Calculated properties

ZB InP, indium vacancy, charge -2, spin 1/2, about C3v symmetry, nucleus: P with 4 In at 2.56 to 2.58 Å, 4.08 Å from the atom with the most spin, mean of 3 alike | PBEsol on HSE06 geometries (remark: the isotropic part lacks core polarization; in a test radical the isotropic part was over 25% off the all-electron value) | isotropic hfcc a(³¹P): 31.3 MHz | b(³¹P) (A∥ = a + 2b): 16.4 MHz